[DFT-r2SCAN] intermetallic Fe3Zn22 [#12]: ⟨V_Bader⟩(Fe) = 12.6 Å3, ⟨V_Bader⟩(Zn) = 14.2 Å3